Computed values

Formula, Symmetry, Case, Theory, Remark, Result
tetragonal SnO, -, "Au interstitial, with the pure elements as reservoirs", rev-vdW-DF2 with HSE06 band edges, an unsure finite-size correction; a lower state may be missing; not checked against measurements, formation energy with Fermi level in mid gap 2.46 eV; most stable charge with Fermi level in mid gap 1 e
hexagonal La2O3, -, "Y on the La site, with the pure elements as reservoirs", rev-vdW-DF2 with HSE06 band edges, not checked against measurements, formation energy with Fermi level in mid gap -0.12 eV; most stable charge with Fermi level in mid gap 0.00 e
rock-salt MgO, -, "vanadium on the Mg site, with the pure elements as reservoirs", DFT-HSE06, a hybrid suits this metal reservoir poorly; not checked against measurements, formation energy with Fermi level in mid gap 0.24 eV; most stable charge with Fermi level in mid gap 1 e; formation energy with Fermi level at valence band top (charge +3) -5.27 eV; formation energy with Fermi level at valence band top (charge +2) -4.82 eV; formation energy with Fermi level at valence band top (charge +1) -3.03 eV; formation energy with Fermi level at valence band top (charge 0) 0.66 eV
Al7ScN8, #8, "Be on the Sc site, an ordered alloy, with the pure elements as reservoirs", DFT-HSE06, a hybrid suits this metal reservoir poorly; not checked against measurements, formation energy with Fermi level in mid gap 1.81 eV; most stable charge with Fermi level in mid gap -1 e; formation energy with Fermi level at valence band top (charge 0) 3.24 eV; formation energy with Fermi level at valence band top (charge -1) 4.50 eV
α-Ga2O3, -, "Ge on the Ga site, with the pure elements as reservoirs", r2SCAN with HSE06 band edges, not checked against measurements, formation energy with Fermi level in mid gap 0.23 eV; most stable charge with Fermi level in mid gap 1 e
wurtzite GaN, #186, "Ar interstitial, with the pure elements as reservoirs", r2SCAN with HSE06 band edges, a lower state may be missing; not checked against measurements, formation energy with Fermi level in mid gap 9.91 eV; most stable charge with Fermi level in mid gap 0.00 e
wurtzite CdSe, -, "Sb on the Se site, with the pure elements as reservoirs", DFT-HSE06, not checked against measurements, formation energy with Fermi level in mid gap 2.66 eV; most stable charge with Fermi level in mid gap 0.00 e; formation energy with Fermi level at valence band top (charge +3) 1.74 eV; formation energy with Fermi level at valence band top (charge 0) 2.66 eV; formation energy with Fermi level at valence band top (charge -1) 3.57 eV
GeAsSe, #52, "O on the Se site, with the pure elements as reservoirs", DFT-HSE06, not checked against measurements, formation energy with Fermi level in mid gap -1.49 eV; most stable charge with Fermi level in mid gap 0.00 e; formation energy with Fermi level at valence band top (charge 0) -1.49 eV
ZrHfO4, #65, "F on the O site, on the 4g site with 1 Hf + 2 Zr neighbours at a mean 2.10 Å, with the pure elements as reservoirs", r2SCAN with HSE06 band edges, not checked against measurements, formation energy with Fermi level in mid gap -0.97 eV; most stable charge with Fermi level in mid gap 1 e
cubic GaAs, -, "Ru on the Ga site, with the pure elements as reservoirs", rev-vdW-DF2 with HSE06 band edges, not checked against measurements, formation energy with Fermi level in mid gap 2.22 eV; most stable charge with Fermi level in mid gap 1 e
BN, #216, "C interstitial, with the pure elements as reservoirs", r2SCAN with HSE06 band edges, a lower state may be missing; not checked against measurements, formation energy with Fermi level in mid gap 10.88 eV; most stable charge with Fermi level in mid gap 0.00 e
4H-SiC, #186, "Sn on the Si site, on the 2b site with 4 C neighbours at a mean 1.89 Å, with the pure elements as reservoirs", r2SCAN with HSE06 band edges, not checked against measurements, formation energy with Fermi level in mid gap 3.03 eV; most stable charge with Fermi level in mid gap 0.00 e
Cu2O, Pn-3m, "W on Cu's site, with the pure elements as reservoirs", DFT-HSE06, a hybrid suits this metal reservoir poorly; not checked against measurements, formation energy with Fermi level in mid gap 3.07 eV; most stable charge with Fermi level in mid gap 1 e; formation energy with Fermi level at valence band top (charge +2) 1.94 eV; formation energy with Fermi level at valence band top (charge +1) 2.05 eV; formation energy with Fermi level at valence band top (charge 0) 3.08 eV; formation energy with Fermi level at valence band top (charge -1) 4.44 eV
Ge-I, -, "substitutional K atom, with the pure elements as reservoirs", rev-vdW-DF2 with HSE06 band edges, an unsure finite-size correction; not converged with the cell's size; not checked against measurements, formation energy with Fermi level in mid gap 2.62 eV; most stable charge with Fermi level in mid gap -1 e
cubic Y2O3, Ia-3, "As on O's site, with the pure elements as reservoirs", rev-vdW-DF2 with HSE06 band edges, not checked against measurements, formation energy with Fermi level in mid gap 7.22 eV; most stable charge with Fermi level in mid gap 1 e
zircon (ZrSiO4), -, "Er on the Zr site, with the pure elements as reservoirs", r2SCAN with HSE06 band edges, the guest's 4f shell is frozen; not checked against measurements, formation energy with Fermi level in mid gap 0.52 eV; most stable charge with Fermi level in mid gap -1 e
wurtzite AlN, -, "Br on the N site, with the pure elements as reservoirs", DFT-HSE06, not checked against measurements, formation energy with Fermi level in mid gap 5.14 eV; most stable charge with Fermi level in mid gap 2 e; formation energy with Fermi level at valence band top (charge +2) -0.46 eV
orthorhombic GeSe, -, "C interstitial, with the pure elements as reservoirs", r2SCAN+rVV10 with HSE06 band edges, a lower state may be missing; not checked against measurements, formation energy with Fermi level in mid gap 3.34 eV; most stable charge with Fermi level in mid gap -2 e
GeSi3, P-4m2, "Bi on Ge's site, an ordered alloy, with the pure elements as reservoirs", DFT-HSE06, not checked against measurements, formation energy with Fermi level in mid gap 1.34 eV; most stable charge with Fermi level in mid gap 1 e; formation energy with Fermi level at valence band top (charge +1) 0.88 eV; formation energy with Fermi level at valence band top (charge 0) 1.66 eV
cubic AlAs, -, "C on the Al site, with the pure elements as reservoirs", r2SCAN with HSE06 band edges, not checked against measurements, formation energy with Fermi level in mid gap 5.50 eV; most stable charge with Fermi level in mid gap 1 e
wurtzite InN, #186, "Ga on the In site, with the pure elements as reservoirs", r2SCAN with HSE06 band edges, an unsure finite-size correction; not checked against measurements, formation energy with Fermi level in mid gap -0.79 eV; most stable charge with Fermi level in mid gap 0.00 e
m-HfO2, -, "Si on the Hf site, with the pure elements as reservoirs", rev-vdW-DF2 with HSE06 band edges, not checked against measurements, formation energy with Fermi level in mid gap 4.68 eV; most stable charge with Fermi level in mid gap 0.00 e
zinc-blende ZnTe, -, "Zr on the Zn site, with the pure elements as reservoirs", DFT-HSE06, a hybrid suits this metal reservoir poorly; not checked against measurements, formation energy with Fermi level in mid gap 1.15 eV; most stable charge with Fermi level in mid gap 1 e; formation energy with Fermi level at valence band top (charge +2) -0.62 eV; formation energy with Fermi level at valence band top (charge +1) -0.01 eV; formation energy with Fermi level at valence band top (charge 0) 1.36 eV; formation energy with Fermi level at valence band top (charge -1) 3.40 eV
anatase TiO2, I41/amd, "Br on O's site, with the pure elements as reservoirs", r2SCAN with HSE06 band edges, not checked against measurements, formation energy with Fermi level in mid gap 3.79 eV; most stable charge with Fermi level in mid gap 1 e